Computed values

According to SevenNet-l3i5 (machine-learned potential), Ta2N (P-3m1) has an atomic volume of 13.6 Å^3/atom. At the PBE level, Co2InSb (P21) shows an atomic volume of 16.7 Å^3/atom. At the r2SCAN level, TiRuIrAl (P4mm) (-1% uniaxial strain along [110]) shows an E(ε) − E(0) of 1.638 meV/atom and a σ_uniaxial (tensile > 0) of -3.265 GPa. According to PET-OMat-S (machine-learned potential), ordered Mg₀.₅Zn₀.₅S₀.₇₅Te₀.₂₅ (P3m1) has a B_0 of 51 GPa. At the PW91 level, IrNi2Au (Pmmm) (at 4.5 GPa) (remark: doubtful) shows a net spin moment of 0.18 Bohr magnetons per atom. According to PBEsol, the gallium aluminum arsenide Ga₂AlAs₃ (Imm2) has a calculated min. direct gap of 0.860 eV. At the HSE03 level, ScSbO₃ (R3m) shows a calculated band gap E_g of 4.43 eV. At the r2SCAN level, YBa2Cu3O7 (Pmmm) (+0.5% biaxial strain in the (001) plane) shows a density of states N(E) averaged over approximately E_F ± 0.4 eV of 0.254 states/eV per atom, an E(ε) − E(0) of 0.651 meV/atom and a mean biaxial stress (tension positive) of 1.571 GPa. At the EAM (force field) level, PdNi3 (Cmmm) shows a softest optical mode frequency at q = 0 (negative if unstable) of 92.78 1/cm. According to r2SCAN, WTiSi2 (Pmc21) has a density of states N(E) averaged over approximately E_F ± 0.2 eV of 0.647 states/eV per atom. According to PBE, SnGe3HfSiN8 (Pm) (+0.75% uniaxial strain along [100]) has a longest Ge bond length in the first coordination shell of 1.934 Å and a mean transverse strain ε_trans of -0.232 %. According to PBEsol, the tantalum niobium carbide TaNbC (P3m1) (biaxially strained by -1.5% in the (112̄0) plane) has an atomic volume of 13.4 Å^3/atom. According to PBEsol, VNbLi₈K₂O₁₀ (P1) has a volumetric mass density of 3.120 g/cm3, a mean NN distance of 1.955 Å, a cell parameter a of 5.634 Å, a unit cell dimension b of 5.857 Å, a cell length c of 8.199 Å and a ⟨d_NN⟩ (V site, 5-fold coordination) of 1.838 Å. At the LDA level, ordered CdS₀.₇₅Se₀.₂₅ (P3m1) shows a formation energy per atom of -0.63 eV atom⁻¹. At the LDA level, Sn3P2 (Pn-3m) shows a density of states N(E) averaged over approximately E_F ± 0.2 eV of 0.349 states/eV per atom. At the rev-vdW-DF2 level, a sheet of GaTe (+1.5% biaxial strain in its plane) shows an ionization energy of 5.34 eV.